{"compound": "thermally driven ALD of Cu on Cu(111) with copper 2,4-pentanedionate, Cu(C5H7O2)2, followed by O3", "system": "doses: 10 Pa for 2 s then 100 Pa for 10 s, with 5 s purges, acac: acetylacetonate", "method": "a mean-field microkinetic model on RPBE//rev-vdW-DF2 (worse than guessing on published processes)", "remark": "this model missed its lab check; the growth of metal is probably false, as such processes give oxides; the precursor already loosens a ligand as it lands; the model has no sink for the precursor's carbon, so any that stays limits growth; saturation is unsure, as dense layers rebuild the surface; no growth of Cu, with solid Cu2O favoured; that may be false, as this functional puts deposition too far uphill", "net GPC (Cu, 300 °C) [atoms/nm²]": 0.00}